{"compound": "wurtzite GaN", "system": "In-vacancy pair (In_Ga–V_N), total magnetization (μB): 1 for q = +2, 0 for q = +1", "method": "r2SCAN", "remark": "one charge would lose its carrier to a band; from an extrapolated curve; such values missed their lab check", "relaxation energy (charge +2, from the geometry of charge +1) [eV]": 0.54, "Huang Rhys factor (charge +2, from the geometry of charge +1)": 23}
{"compound": "bare TiN(100) surface", "system": "reaction C3H9Si* + H2 → C3H10Si + H* at a full inhibitor layer of chlorotrimethylsilane (bound by SiMe3Cl → SiC3H9* + Cl*; 2.2 per nm²), 1.78 nm² slab cell, gas phase at 10 Pa", "method": "transition-state theory on optB88-vdW//r2SCAN+rVV10", "remark": "r2SCAN+rVV10 missed its lab check on layers' densities and losses; the loss may only thin the layer", "log10 of the net rate per site in s⁻¹, ignoring competing reactions (150 °C)": -6.0, "log10 of the net rate per site in s⁻¹, ignoring competing reactions (250 °C)": -4.3, "log10 of the net rate per site in s⁻¹, ignoring competing reactions (350 °C)": -3.2, "log10 of the net rate per site in s⁻¹, ignoring competing reactions (450 °C)": -2.4}
{"compound": "wz-GaN:Mg,Hf with 16.7% Mg and 16.7% Hf as percentages of all cation sites", "system": "(0001) growth plane, +2% biaxial strain, disorder represented by a single quasi-random Ga32Mg8Hf8N48 supercell", "method": "r2SCAN+rVV10", "mean Born effective charge of Ga (perpendicular to c) [e]": 2.72, "mean Born effective charge of Ga (along c) [e]": 2.82, "mean Born effective charge of Mg (perpendicular to c) [e]": 1.88, "mean Born effective charge of Mg (along c) [e]": 2.07, "mean Born effective charge of Hf (perpendicular to c) [e]": 3.49, "mean Born effective charge of Hf (along c) [e]": 4.19}
{"compound": "α-cristobalite SiO2(101) with 2.4 OSiMe3 and 2.4 OH per nm²", "system": "C atom (in a molecule with no bond to the surface; bonded to H and 2 C; one of 5 alike) of intact adsorbed aniline, coverage 0.61 per nm²", "method": "HSE06 ΔSCF on r2SCAN+rVV10 geometries", "remark": "its lab check passed, but had no case like this; one of several forms of this termination", "core-level C 1s binding energy (from the vacuum level of the adsorbate-free surface, calibrated to one measured line) [eV]": 289.16}
{"compound": "gas-phase electron-impact dissociative ionization e + WOBr3 → WOBr2⁺ + Br + 2e", "method": "PBE0-D3(BJ)//ωB97X-D3(BJ)", "remark": "not checked against measurements", "thermochemical threshold energy at 0 K [eV]": 11.70}
{"compound": "gas-phase negative ion formation via e⁻ + GeOCl → GeO⁻ + Cl", "method": "ωB97M-V//ωB97X-D3(BJ)", "remark": "not checked against measurements", "thermochemical threshold energy at 0 K [eV]": 1.17}
{"compound": "hydroxylated α-Al2O3(0001) with a bridging OH density of 15.3 nm⁻²", "system": "band of the Al-O stretch of OH bonded to two Al and Hf (mixed with the skeletal bend at Al bonded to six O; the higher in wavenumber of 2 such; one mode per cell) at the reacting site after the step O-H* + O-HfCl3* → (O)2HfCl2* + HCl (earlier: HfCl4 binds at O-H and loses Cl as HCl), cell area 1.4 nm²", "method": "PBEsol", "remark": "not checked against measurements; the product may have lower forms; less sure, as it couples to atoms that were held", "infrared intensity (per cell, field normal to the surface) [km/mol]": 8.3}
{"compound": "amorphous HfO2 on amorphous SiO2", "system": "regular Hf atom (as a self-trapping site) (charge -2; 2.0 Å into the amorphous HfO2 from the interface; nearest its centre are Hf at 0.0 Å, O at 2.0 Å and O at 2.1 Å) in a stack", "method": "PBEsol on HSE06 geometries", "remark": "atoms' shifts narrowly missed their lab check; one small model of the interface; includes a wider rearrangement of the stack", "initial-state O 1s binding-energy shift caused by the defect (one atom 2.3 Å from the defect's centre, the higher in value of 2 sorts there) [eV]": 0.34, "initial-state Hf 4f binding-energy shift caused by the defect (one atom 2.9 Å from the defect's centre) [eV]": -0.95, "initial-state Hf 4f binding-energy shift caused by the defect (one atom 3.0 Å from the defect's centre) [eV]": -0.96, "initial-state Hf 4f binding-energy shift caused by the defect (one atom 3.2 Å from the defect's centre) [eV]": -0.23, "initial-state Hf 4f binding-energy shift caused by the defect (one atom 3.3 Å from the defect's centre) [eV]": -0.22, "initial-state Si 2p binding-energy shift caused by the defect (one atom 3.4 Å from the defect's centre) [eV]": -0.12}
{"compound": "gaseous RuI3", "system": "name: ruthenium triiodide", "method": "PBE0-D3(BJ)//ωB97X-D3(BJ)", "remark": "not checked against measurements; a ground state's spin is unsure", "adiabatic ionization energy [eV]": 8.34}
{"compound": "gaseous MoO2ClI⁻", "system": "doublet, anion of: chloroiododioxomolybdenum", "method": "ωB97X-D3(BJ)", "zero-point energy [eV]": 0.217, "lowest harmonic wavenumber [cm-1]": 88, "highest harmonic wavenumber [cm-1]": 1028}
{"compound": "low-density amorphous InGaZnO4 (5.53 g/cm³)", "system": "O atom (bonded to 2 In and 1 Ga at 1.81 to 2.14 Å), pristine structure from quench run 1", "method": "HSE06 on r2SCAN geometries", "remark": "such values missed their lab check; a learned potential made the glass", "quadrupole coupling C_Q of ¹⁷O [MHz]": 5.17}
{"compound": "baddeleyite-type HfO2", "system": "Ba incorporated on the Hf sublattice, total magnetization (μB): 0 for q = 0, 1 for q = -1", "method": "HISS + one-dimensional multiphonon theory with HSE06 coupling", "remark": "a lower electronic state was found; one charge is never the lowest (negative U); the carrier changes its orbital on the way; the host also self-traps holes; other routes probably dominate; such values missed their lab check badly, and real capture can be far faster", "direct multiphonon capture cross-section at 300 K (hole capture at charge -1) [cm²]": 3.2e-15}
{"compound": "amorphous In-Ga-Zn-O (In:Ga:Zn = 5:1:6)", "system": "In atom (bonded to 5 O; to 6 O without the defect; 3.68 Å from the defect) at an O vacancy (charge +2; the missing O was bonded to 1 In, 1 Ga and 1 Zn; nearest metals Zn at 2.4 Å, Ga at 2.7 Å, In at 2.8 Å, Zn at 3.2 Å and Zn at 3.3 Å)", "method": "HSE06 on r2SCAN geometries", "remark": "such values missed their lab check, which had only other elements; a learned potential made the glass", "quadrupole coupling C_Q of ¹¹⁵In [MHz]": 146}
{"compound": "RuAl", "space_group": "Pm-3m", "system": "interstitial S", "method": "RPBE", "remark": "not checked against measurements; may not be converged with the cell's size", "formation energy relative to that of S's most stable site (extreme Ru-rich limit, where a native defect costs no energy) [eV]": 2.71, "formation energy relative to that of S's most stable site (extreme Al-rich limit, where a native defect costs no energy) [eV]": 1.71, "formation energy relative to that of S's most stable site (chemical potentials midway between their two extremes) [eV]": 2.19}
{"compound": "La atom dissolved interstitially in amorphous AlN", "system": "charge +3 e, most stable site in each amorphous cell, cell-averaged", "method": "r2SCAN", "remark": "this method missed its lab check; a learned potential made the glass", "distance from La to its nearest atom [Å]": 2.39}
{"compound": "clean Ru(0001) surface", "system": "reaction HfCp(NMe2)3 → C11H22HfN3* + H* (by C-H scission; HfCp(NMe2)3 = (cyclopentadienyl)tris(dimethylamido)hafnium) at a full inhibitor layer of acetylacetone (enol) (bound by Hacac → C5H7O2* + ½ H2; 2.5 per nm²), 1.57 nm² slab cell, gas phase at 10 Pa", "method": "transition-state theory on r2SCAN+rVV10", "remark": "not checked against measurements; assumes that the H is carried off; the inhibitors move aside, over an unknown barrier; with estimated vibrations", "log10 of the net rate per site in s⁻¹, ignoring competing reactions (150 °C)": -11.9, "log10 of the net rate per site in s⁻¹, ignoring competing reactions (250 °C)": -11.0, "log10 of the net rate per site in s⁻¹, ignoring competing reactions (350 °C)": -10.3}
{"compound": "ZrO2", "space_group": "Pca21", "system": "P on O's site, on the 4a site with 3 Zr + 1 O neighbours at a mean 2.23 Å, with the pure elements as reservoirs", "method": "HSE06", "remark": "not checked against measurements", "formation energy with Fermi level in mid gap [eV]": 7.06, "most stable charge with Fermi level in mid gap [e]": 3, "formation energy with Fermi level at valence band top (charge +3) [eV]": -1.23, "formation energy with Fermi level at valence band top (charge +1) [eV]": 4.67, "formation energy with Fermi level at valence band top (charge -1) [eV]": 11.29}
{"compound": "substitutional N at the O site in a-InGaZnO with In:Ga:Zn = 2:2:1", "system": "at an O position whose bonds to In were 2.10, 2.11, 2.16 and 2.65 Å long before the defect was created", "method": "HSE06 (relaxed in HSE06)", "remark": "a learned potential made the glass; not checked against measurements, and a related check on crystals missed; the RPA puts such levels lower in energy; one site in one model", "transition level below conduction band (+1/-1) [eV]": 1.14}
{"compound": "gas-phase silyl group transfer between MoOCl3 and SiH4 producing MoO(SiH3)Cl2 and HCl", "method": "PW6B95-D3(BJ)//ωB97X-D3(BJ)", "remark": "not checked against measurements", "activation enthalpy at 298 K (from separated reactants, doublet path) [kJ/mol]": 102.9}
{"compound": "C interstitial at the asymmetric Σ75 (3 -4 0)/(2 -11 10) grain boundary in bcc W (52.2°)", "system": "number 70 of 135 candidate sites, most stable first, ranked by a machine-learned force field, solute areal density 0.66 nm⁻²", "method": "PBEsol + Landauer transport", "remark": "the same calculation in r2SCAN missed its lab check on pure metals' clean boundaries", "specific resistance added to the clean boundary's [fΩ m²]": 0.080, "specific resistance [fΩ m²]": 1.55, "mean electron reflection probability (incident from the (3 -4 0) grain) [%]": 57.8, "mean electron reflection probability (incident from the (2 -11 10) grain) [%]": 58.4, "Landauer conductance per area [×10¹⁵ S/m²]": 0.3743}
{"compound": "otherwise Cl-passivated Si(001)-(2 × 1) surface", "system": "reaction BCl3(g) → BCl2* + Cl* (dissociative adsorption) at the two atoms of one dimer (bare Si and bare Si), 2.36 nm² supercell", "method": "rev-vdW-DF2//r2SCAN+rVV10", "remark": "r2SCAN+rVV10 missed its lab check on barriers; a barrierless path may exist", "activation barrier (from the adsorbed state) [eV]": 0.09, "transition-state energy (relative to the separated reactants) [eV]": -0.23, "reverse barrier [eV]": 1.85, "overall barrier (largest rise from any state to a later one) [eV]": 0.09}
{"compound": "Ir(111) surface under thermal ALD of Ir with IrH(CO)4, HI and H2 supplied in turn", "system": "doses: 10 Pa for 2 s then 100 Pa for 10 s then 100 Pa for 10 s, with 5 s purges", "method": "a mean-field microkinetic model on optB88-vdW//rev-vdW-DF2 (worse than guessing on published processes)", "remark": "this model missed its lab check; the model has no sink for the precursor's carbon, so any that stays limits growth; unlimited, CVD-like growth from an endless supply of gas, with solid C favoured", "net Ir growth per cycle (100 °C) [atoms/nm²]": 6.8, "net Ir growth per cycle (200 °C) [atoms/nm²]": 3100, "net Ir growth per cycle (300 °C) [atoms/nm²]": 130000}
{"compound": "interstitial H at the Σ5 (310)[001] symmetric tilt grain boundary in CsCl-type RhAl", "system": "one solute atom per 0.84 nm²", "method": "RPBE", "remark": "not checked against measurements", "segregation energy from an interstitial site in bulk RhAl (negative if bound) (most stable site) [eV]": -1.30}
{"compound": "gaseous B(SiH3)2⁻", "system": "anion of: bis(silyl)boron", "method": "ωB97M-V//ωB97X-D3(BJ)", "ground-state spin multiplicity": 3}
{"compound": "C in place of one Si atom 1.5 Å below the Si-terminated CoSi2(111) surface", "method": "rev-vdW-DF2", "remark": "this method missed its lab check on pure metals; the thin clean slab is slightly more stable with its upper planes slid; a whole plane shifted sideways, so it may depend on the slab's size; reference state: a whole plane shifted sideways, so it may depend on the slab's size", "segregation energy (from the like site 6.1 Å deep, negative if this site is favored) [eV]": -0.10}
{"compound": "wz-GaN:Zn,W with 12.5% Zn and 4.17% W as percentages of all cation sites", "system": "fully relaxed Ga40Zn6W2N48 supercell, one special quasi-random structure", "method": "r2SCAN", "remark": "not checked against measurements", "lattice constant a [Å]": 3.209, "lattice constant c [Å]": 5.207}
{"compound": "bare Mo(110)", "system": "reaction Mo(PhEt)2 → Mo(PhEt)* + PhEt* (Mo(PhEt)2 = bis(ethylbenzene)molybdenum) at a full inhibitor layer of acetylacetone (enol) (bound by Hacac → C5H7O2* + ½ H2; 3.3 per nm²), less one molecule per cell,, 1.54 nm² cell", "method": "optB88-vdW//r2SCAN+rVV10", "remark": "not checked against measurements; a spectator ligand has slipped on or left its metal; other bonds change too", "reaction energy (from the separated reactants to the adsorbed products) [eV]": -0.98}
{"compound": "tetragonal (P42/nmc) Hf0.5Zr0.5O2 with Ba on 3.12% of the cation sites and compensating vacancies on 1.56% of the O sites", "system": "stress-free, one quasi-random Zr16Hf15BaO63 cell", "method": "HSE06", "remark": "not checked against measurements; the tetragonal cell is distorted, and is tetragonal only on average", "computed band gap (counting any defect levels) [eV]": 5.67}
{"compound": "polar orthorhombic Hf0.5Zr0.5O2 (space group 29) with cation-site Y at 6.25% and compensating O vacancies on 1.56% of the O sublattice", "system": "epitaxially strained to the (111) plane of the polar phase at +2% biaxial strain, in its own lowest-energy orientation, single Hf15Zr15Y2O63 SQS", "method": "LDA", "remark": "not checked against measurements", "shortest edge of the pseudocubic cell [Å]": 5.055, "middle edge of the pseudocubic cell [Å]": 5.076, "longest edge of the pseudocubic cell [Å]": 5.242}
{"compound": "gaseous Zr(NMe2)(OH)2⁻", "system": "singlet, anion of: (dimethylamido)dihydroxozirconium", "method": "ωB97X-D3(BJ)", "remark": "more diffuse functions might bind the anion more", "zero-point energy [eV]": 2.847}
{"compound": "(10-10) surface of AlN with one OH group bound to each outermost aluminum atom and one hydrogen atom to each outermost nitrogen atom", "system": "Cl atom (in ClMoO2; bonded to Mo) of the adsorbed product of the step O-H* + MoO2Cl2 → O-MoO2Cl* + HCl, θ = 1.08 nm⁻²", "method": "PBEsol ΔSCF on r2SCAN+rVV10 geometries", "remark": "its lab check passed, but had no case like this; the surface is metastable, as it has a lower form; the product may have lower forms", "core-level Cl 2p3/2 binding energy (from the vacuum level of the adsorbate-free surface, calibrated to one measured line) [eV]": 203.91}
{"compound": "ZrO2 with the monoclinic P21/c structure, La acceptors on 12.5% of the cation sublattice, O-site vacancies (3.12%) providing charge compensation", "system": "epitaxially strained to the (001) plane of the polar phase at -2% biaxial strain, in its own lowest-energy orientation, single Zr28La4O62 SQS", "method": "r2SCAN+rVV10", "volume per cation site [Å³]": 35.31, "mean in-plane stress (positive if tensile) [GPa]": -8.9}